Computed values

ScInO<sub>3</sub> (R-3) by DFT-LDA -> electron band mass 0.43 m₀